{"compound": "tetragonal SrFeC", "space_group": "P4/nmm", "method": "r2SCAN with spin-orbit coupling in second variation", "orbital contribution μ_L to the moment of the most magnetic atom in r²SCAN [Bohr magnetons]": 0.015}